hydroxylated monoclinic ZrO2(-111), with 4.5 bridging OH per nm², surface Zr atom (bonded to 6 O, and to N of the adsorbate; 1.6 Å below the adsorbate-free surface's top heavy atom) beside intact adsorbed NF3, coverage 0.75 per nm² | HSE06 ΔSCF on r2SCAN+rVV10 geometries (remark: its lab check passed, but had no case like this; at best metastable, as a reacted form is lower; less sure for a transition metal in a compound) | Zr 3d5/2 BE shift from the substrate signal -0.24 eV